{"formula": "reaction Ir(MeCp)(cod)* → Ir(cyclo[CCH2CH2CHCHCH2CH2CH])(MeCp)* + H* on Ir(211) precovered with 7.7 CO per nm²", "case": "1.82 nm² cell, cod: 1,5-cyclooctadiene", "xc": "optB88-vdW//rev-vdW-DF2", "remark": "the same calculation in rev-vdW-DF2 missed its lab check on clean surfaces' barriers", "reaction barrier measured from the adsorbed reactant [eV]": 1.29, "ETS relative to the gas-phase reactant [eV]": -0.12}
{"formula": "bond-breaking step MoBr4* → MoBr3* + bromine adatom on molybdenum (110) with a preadsorbed NH density of 10.7 nm⁻²", "case": "1.12 nm² cell", "xc": "RPBE//rev-vdW-DF2", "remark": "an adsorbed state may be short-lived", "reaction barrier measured from the adsorbed reactant [eV]": 0.02}
{"formula": "reaction Rh(MeCp)(chd)* → Rh(cyclo[CH2CHCHCHCHCH])(MeCp)* + H* on Rh(211) precovered with 7.9 O per nm²", "case": "1.78 nm² cell, chd: 1,3-cyclohexadiene", "xc": "optB88-vdW//rev-vdW-DF2", "remark": "the same calculation in rev-vdW-DF2 missed its lab check on clean surfaces' barriers; the layer rearranges into a higher form than its reference, and a lower one may exist; an adsorbate's ring lies on the surface, and has nearly left its metal; the surface itself rearranges", "reaction barrier measured from the adsorbed reactant [eV]": 1.05}
{"formula": "reaction Ru(acac)2(CO)2* → Ru(acac)2(CO)* + CO* on Ru(10-11)", "case": "acac: acetylacetonate", "xc": "RPBE//rev-vdW-DF2", "reaction barrier measured from the adsorbed reactant [eV]": 0.06, "ETS relative to the gas-phase reactant [eV]": -0.16}